First-principles data

* CsAuSe$_2$ (No. 127): r²SCAN+rVV10 mean atomic volume 32 Å^3/atom
* ZnB₂Se₄ (I4̄): r²SCAN+rVV10 mean atomic volume 18 Å^3/atom